Computed values

At the DFT-HSE06 level, an interstitial N2 molecule in amorphous In-Ga-Zn oxide (In:Ga:Zn = 1:1:4) (remark: a learned potential made the glass; not checked against measurements; a lower hop is often missed; one hop doesn't show how mobile it is) shows a σ(min. single-hop E_a) over void-adjacent sites (N2 migration, q = 0) of 0.63 eV.